First-principles data

| Crystal | Space group | Method | Remark | Total-energy difference E − E_P213 [meV atom⁻¹] |
|---|---|---|---|---|
| PtAl | P4/nmm | HISS | doubtful: it includes the strain energy of another functional's geometry | 132.6 |